With hybrid DFT (HSE06), we obtain for MgTiO3 (space group C2/m) (+3% biaxial strain in the (001) plane) a calculated band gap of 4.52 eV. Experiment gives unstrained MgTiO3 (geikielite, R-3) a band gap of 3.7 eV.

With DFT (PBE), we obtain for ordered Mg0.5Zn0.5O (space group No. 115) an a of 3.278 Å, a unit-cell parameter c of 4.563 Å, a calculated density of 4.122 g/cm3, a mean nearest-neighbor separation of 1.992 Å, a distance from zinc to the closest atom in its first coordination shell of 2.007 Å and a longest Zn bond length in the first coordination shell of 2.007 Å.